DFT results

crystal, symmetry, system, functional, remark, result, experiment
Pb2HfZrO6, P4/mmm, on the lattice of Pb2HfTiO6, PBEsol, -, average nearest-neighbour interatomic distance 2.174 angstrom; average distance from the Zr site to its 6 nearest neighbors 2.015 angstrom, -
Ga1 S1, -, "isolated sheet, uniaxial strain of +6% in the sheet plane, transverse to the shortest primitive vector, no Poisson relaxation", PBE, -, conduction band minimum below the vacuum level 4.5 eV, -
Fe1 Mn1 Ni6, Fm-3m, -, PBEsol, doubtful: it includes the strain energy of another functional's geometry, formation energy -0.1 eV/atom, -
Fe1 Mn1 Ni2, Pmmm, (100)-plane biaxial strain: +2%, RPBE, -, DOS within ~0.2 eV of E_F 0.777 states/eV per atom; spin polarization around the Fermi energy -50.18 %; max. atomic spin moment m_s 3.316 μB, -
NiAs-type MoN, -, (0001)-plane biaxial strain: +1%, SevenNet-l3i5 (machine-learned potential), -, E(ε) − E(0) 3.203 meV atom⁻¹; ⟨σ_∥⟩ (tension positive) 4.924 GPa, -
monoclinic Y2O3, -, -, PBEsol, -, relative total energy (Ia-3 phase taken as zero) 30.33 meV atom⁻¹, -
Cu2InAlO4, P2/m, "-2.4% biaxial strain in the (001) plane, other dimensions held", HSE06, -, calculated band gap 2.5 eV, -
Bi4 Sb2 Se9, -, isolated sheet, PBE, -, hole effective mass m_h* harmonically averaged over directions 0.801 m0, -
CdSiSeTe2, R3m, -, rVV10, -, formation energy 0.0 eV/atom, -
Ba1 Hf2 O6 Sr1, P4/mmm, "[110] axis strained by +2.4%, remaining dimensions unchanged", PBEsol, -, electron effective mass 0.47 m0, -
F8 Ge1 Sn1, C2/m, uniaxially strained by +1% along [010], PBE+D3(BJ), -, calculated minimum direct energy gap 3.658 eV, -
C3 Nb1 Ta1 Ti1, P-3m1, P-3m1 atomic arrangement with 33% mixed pairs, optB88-vdW, -, DOS within ~0.4 eV of E_F 0.323 states/eV per atom, -
Fe2 Nb3 V3, R3m, -, PBE, -, crystal density 7.911 g/cm^3; average nearest-neighbour interatomic distance 2.594 angstrom; length of lattice vector a 4.316 angstrom; unit cell dimension c 21.21 angstrom; average distance from the Fe site to its 14 nearest neighbors 2.821 angstrom, -
Ag7 Cd1, Cmmm, (010)-plane biaxial strain: +1%, PET-OMat-S (machine-learned potential), -, E(ε) − E(0) 0.606 meV atom⁻¹; ⟨σ_∥⟩ (tension positive) 0.535 GPa, -
Hf1 O8 Zr3, P-4m2, (001)-plane biaxial strain: +2.25%, MACE-MPA-0 (machine-learned potential), -, volume per atom 12 Å^3/atom, -
6H-SiC, P63mc, started as P63mc, r2SCAN+D3(BJ), doubtful: it includes the strain energy of another functional's geometry, formation energy -0.4 eV/atom, "formation enthalpy -65.2 kJ/mol (6H, 298 K)"